With BEEF-vdW, we obtain for the (010) surface of Y2ScZr3N6 (C2/m) (14.7 Å film) (remark: doubtful: it includes the strain energy of another functional's geometry) a surface energy σ of 2.33 J/m².